formula, symmetry, method, E_form [eV per atom]
Zn₂ZrS₄, P4₁22, r²SCAN+rVV10, -1.21
mullite-type Bi₂Fe₄O₉, -, r²SCAN+U, -1.59
Ba₂GaSe₃, C2, DFT-r2SCAN, -1.74
Tl₃LuCd₄Zn₆Mn₂Sc₂S₁₈, P2/m, DFT-r2SCAN, -1.15